DFT results

formula, case, method, remark, E_seg relative to a substitutional site in bulk Mo (negative if bound) [eV]
sigma-9 (114)[1-10] symmetric tilt grain boundary in bcc Mo containing Mg, "substituting on the most open Mo site, one solute atom per 0.84 nm²", DFT (r2SCAN), this method missed its lab check, -1.10